DFT results

- Mg5ZnO6 (C2/m): PBEsol shortest distance from Mg to its first shell of neighbours 2.093 Å, longest distance from Mg to its first shell of neighbours 2.116 Å
- MgCdZn2O4 (Pm): r2SCAN shortest distance from Mg to its first shell of neighbours 1.976 Å, longest distance from Mg to its first shell of neighbours 2.008 Å
- Mg3Zn3W2N8 (Pm): PBEsol shortest distance from Mg to its first shell of neighbours 2.054 Å, longest distance from Mg to its first shell of neighbours 2.113 Å
- MgZnSi2N4 (Pc): PBE shortest distance from Mg to its first shell of neighbours 2.074 Å, longest distance from Mg to its first shell of neighbours 2.124 Å
- Mg3MnO4 (C2/m): PBEsol shortest distance from Mg to its first shell of neighbours 2.091 Å, longest distance from Mg to its first shell of neighbours 2.134 Å
- MgLa2TiO6 (P21/c): PBEsol shortest distance from Mg to its first shell of neighbours 2.060 Å, longest distance from Mg to its first shell of neighbours 2.068 Å